Calculated properties

| formula | system | theory | DOS near E_F (about ±0.2 eV) [states/eV per atom] |
|---|---|---|---|
| hexagonal close-packed strontium(10-10) surface | t_film = 3.6 Å | PBEsol | 1.594 |